First-principles data

formula	symmetry	case	theory	remark	isotropic ¹¹⁵In hyperfine coupling a [MHz]	axial ¹¹⁵In hyperfine coupling b (A∥ = a + 2b) [MHz]
bixbyite In2O3	Ia-3, cubic	(Zr(In) + O(i)) complex, charge 0, spin 1/2, on the In site with 6 O at a mean 2.19 Å, about C1 symmetry, nucleus: In with 6 O at 2.10 to 2.23 Å, 2.1 Å from the atom with the most spin	r²SCAN on HSE06 geometries	this charge is never the stable one; the isotropic part lacks core polarization	-59.7	-1.38
zincblende InP	-	As(In) center, charge +1, spin 1/2, about Td symmetry, nucleus: In with 4 P at 2.55 to 2.56 Å, 6.47 Å from the atom with the most spin, mean of 12 alike	PBEsol on HSE06 geometries	the isotropic part lacks core polarization	-2.01	-0.13